* bare β-Ga2O3(010), band of the Mo-O stretch of O bonded to Mo (one mode per cell) at the reacting site after the step MoO2Cl2 → MoO2Cl* + Cl*, 1.4 nm² cell: r²SCAN+rVV10 (remark: not checked against measurements; other bonds also changed, which the equation doesn't show; the product may have lower forms) surface-normal component of the infrared intensity per cell 61 km/mol
* substitutional C on a Si site at the C54 TiSi2(001)/Ru(0001) coincidence interface, interfacial solute concentration 1 atom per 0.79 nm², surface meshes matched 1:3, azimuthal rotation 29.9°, epitaxial strains in Ru of 2% and 1.4%, Miller indices for a < b < c: RPBE (remark: the same calculation in r2SCAN missed its lab check; an idealized interface, with no sites tried inside the Ru; may depend strongly on the coverage; the conductor would break within itself first) change in Griffith work of interfacial separation per solute atom (Rice-Wang, negative if embrittling), solute on the ruthenium fracture surface -1.95 eV
* stepped 4H-SiC(000-1) surface with bilayer steps, H-terminated except at the reaction site, reaction Si2H6(g) → SiH3* + SiH3* (dissociative adsorption; SiH3 goes to the C atom and SiH3 to the Si atom) at an atom of a step's edge and the lower terrace's nearest (bare Si and bare C), lateral cell area of 2.62 nm²: r²SCAN+rVV10 zero-point vibrational energy (ZPVE) correction to the adsorption energy of the reactant before it reacts -0.01 eV, difference in zero-point energy between the product and the separated reactants (product minus reactants) 0.16 eV
* gas-phase silylation reaction PtCl2(CO)2 + SiHCl3 → Pt(SiCl3)Cl(CO)2 + HCl: PW6B95-D3(BJ)//ωB97X-D3(BJ) (remark: not checked against measurements) ΔH_rxn at 298 K -31.9 kJ mol⁻¹
* a-In-Ga-O (cation ratio In:Ga = 2:1), O atom (neighbours Ga at 1.91 Å (which has 5 O), In at 2.04 Å (5 O), In at 2.07 Å (5 O); 3.92 Å from the defect) at an O vacancy (charge +2; the missing O was bonded to 3 In and 1 Ga; nearest metals Ga at 1.8 Å, In at 2.1 Å, In at 2.1 Å, In at 2.6 Å and Ga at 3.8 Å): r²SCAN with a full core hole (remark: such values missed their lab check; a learned potential made the glass; includes a lasting rearrangement of the glass) shift in the O K-edge absorption threshold with respect to the same atom without the defect -0.10 eV, O K-edge XANES centroid shift (same atom, with defect minus without) 0.09 eV
* one Hf atom on free-standing monolayer 1T-TiS2 with one S vacancy in the upper face, at its deepest site: r²SCAN+rVV10 (remark: the atom pulls one of the sheet's from its place) out-of-plane position relative to the sheet center plane 1.39 Å, Bader charge of Hf 1.90 e, μ_Hf (Hirshfeld) 0.11 Bohr magnetons, total magnetization 4 Bohr magnetons, nearest-neighbor Hf–S distance 2.29 Å, nearest-neighbor Hf–Ti distance 3.04 Å
* p(2×2) buckled-dimer reconstruction of clean Si(100), band of the C-C stretch of CH3 bonded to C (mixed with the rock of CH3 bonded to C; the highest in wavenumber of 3 such; 3 modes per cell) at the reacting site after the step Hf(NEtMe)4 → Hf(NEtMe)3* + NEtMe*, A_cell = 1.2 nm²: PBEsol (remark: the product may have lower forms) intensity-weighted band center in the harmonic approximation 1039 cm⁻¹
* isolated Co adatom on 2 ML of pseudomorphic Rh on Ir(111): PBEsol (remark: the same calculation in r2SCAN+rVV10 missed its lab check on metal adatoms; the added element's arrangement is assumed) E_b of the adatom relative to the free atom (negative = bound) -4.647 eV